Computed values

compound & case & functional & remark & result \\
\hline
gas-phase reaction Al(CH3CH(CH3)O)(CH3)2 + Si(NH2)(OSiH3)3 → Al(NHSi(OSiH3)3)(CH3)2 + CH3CH(CH3)OH & second reactant: a molecular model of an amino group on oxide; surface modeled: silicon oxynitride & collision-limit rate theory on ωB97M-V//ωB97X-D3(BJ) & not checked against measurements; no saddle was found, and the real rate may be far lower; the pair has a much lower bound form, so the molecule may stay on the site instead; the new group bends back onto the metal, which a surface may not allow & log10 of an upper bound on the reaction probability per collision (100 °C, high-pressure limit) -6.1; log10 of an upper bound on the reaction probability per collision (200 °C, high-pressure limit) -5.2; log10 of an upper bound on the reaction probability per collision (300 °C, high-pressure limit) -4.6; log10 of an upper bound on the reaction probability per collision (400 °C, high-pressure limit) -4.2 \\
amorphous HfO2 (6.7 F nm⁻²) & ligand transfer F* + Zn(CH3)2 → CH3* + ZnF(CH3), which hands CH3 to a top Hf atom (originally bonded to 5 F and 1 O), in-plane supercell area: 1.19 nm2 & transition-state theory on r2SCAN+rVV10 & this method missed its lab check on barriers; a higher saddle may lie on the way; a lower path may exist; one patch of a glass that a learned potential made; the barrier may be largely the molecule's release from another site; the products lie above the transition state; the surface is metastable, as it has a lower form & log10 of the rate of crossing the barrier in s⁻¹ (from the gas at 1 Torr, per free site, 150 °C) -1.8; log10 of the rate of crossing the barrier in s⁻¹ (from the gas at 1 Torr, per free site, 250 °C) -1.2; log10 of the rate of crossing the barrier in s⁻¹ (from the gas at 1 Torr, per free site, 350 °C) -0.7; log10 of the rate constant of crossing the barrier in s⁻¹ (from the adsorbed state, 150 °C) -1.4; log10 of the rate constant of crossing the barrier in s⁻¹ (from the adsorbed state, 250 °C) 1.4; log10 of the rate constant of crossing the barrier in s⁻¹ (from the adsorbed state, 350 °C) 3.3 \\
amorphous InGaZnO4 with a low mass density of 5.24 g cm⁻³ & Ga atom (neighbours O at 1.81, 1.82, 1.88 and 1.90 Å; nearest metal Zn at 3.01 Å; 2.41 Å from the defect) at interstitial H (charge +1; as a hydroxyl; nearest metals Ga at 2.4 Å, Zn at 2.7 Å, Zn at 2.9 Å, Zn at 2.9 Å and Ga at 3.1 Å) & HSE06 ΔSCF on r2SCAN geometries & not checked against measurements; a learned potential made the glass; without the cell's charged background, about 0.2 eV higher per unit of positive charge & core-level Ga 2p binding-energy shift (relative to its element's mean in the defect-free film) 0.20 eV \\
β-Si3N4(10-10) surface with 4.5 NH2 and 4.5 NH groups per nm² & etch step (*N)2SiF2 + HF(g) + NH3(g) → (*N)SiF3 + *NH + NH3(g) (HF breaking the Si-N back bond, with NH3 as the proton's relay; once the site has reacted with 1 HF), in-plane supercell area: 1.32 nm2 & ωB97M-V//r2SCAN+rVV10 & not checked against measurements & co-adsorption energy of both molecules before reaction (negative if bound) -1.30 eV; reaction energy (from the separated reactants to the separated products) -1.03 eV; reaction energy (from the separated reactants to the adsorbed products, before desorption) -1.40 eV; desorption energy of the gaseous product 0.38 eV \\
Si2H6 adsorbed on bare θ-TaN(0001), ending in Ta & coverage 1.12 per nm², intact & r2SCAN+rVV10 & partly dissociated, with a bond stretched by over 18%; the surface is metastable, as it has a lower form; at best metastable, as a reacted form is lower in r2SCAN+rVV10 & work function change on adsorption -0.47 eV \\
CCO/Mo(110) & - & r2SCAN+rVV10//rev-vdW-DF2 & the same calculation in rev-vdW-DF2 missed its lab check & formation energy (against CH4(g), H2O(g) and H2(g)) 2.22 eV \\
the reaction Ti(N(CH3)2)2(NH2)* → Ti(N(CH3)2)(NH2)* + N(CH3)2* on N/Ti-terminated TiN(100) & - & RPBE//rev-vdW-DF2 & - & activation barrier from the adsorbed reactant 1.45 eV \\
the reaction Al(C2H5)3* → Al(C2H5)2* + C2H5* on Al/Ni-terminated NiAl(110) precovered with 6.4 Cl per nm² & 0.94 nm² cell & rev-vdW-DF2 & this method missed its lab check on clean surfaces' barriers; the layer rearranges into a higher form than its reference, and a lower one may exist; the search may have missed a lower arrangement of the layer; it binds differently on the clean surface & energy of the transition state less that on the clean surface, both relative to the gas 0.34 eV \\